First-principles data

compound & case & functional & remark & ΔE_sw (switching barrier) [meV per formula unit] & energy of the polarization-reversed state with respect to the starting state, for a fixed dopant arrangement [meV per formula unit] \\
\hline
wurtzite ZnO containing 66.7 at.% magnesium relative to total cations & biaxially strained (+2%) (0001) film, single Mg32Zn16O48 SQS, coherent polarization reversal through the layered hexagonal phase & LDA & not checked against measurements & 30.0 & -0.3 \\